Formula & Space group & Functional & E_form [eV per atom] \\
\hline
MoTa & P4/nmm & DFT-PBE & -0.13 \\